DFT results

a RhIrP(210) slab (space group F4̄3m) was studied in DFT (r2SCAN), where its workfunction equals 5.06 eV.

The (211) surface of Lu2Ni2O7 (space group Fd-3m) (no spin) was studied in DFT (r2SCAN), where its workfunction equals 5.34 eV.

Within DFT (r2SCAN), the (111) surface of Ti2WAl (space group Fm-3m) is found to have a workfunction of 3.90 eV.

a FeGa₄(110) slab (space group Im3̄m) was studied in DFT (r2SCAN), where its workfunction equals 4.19 eV.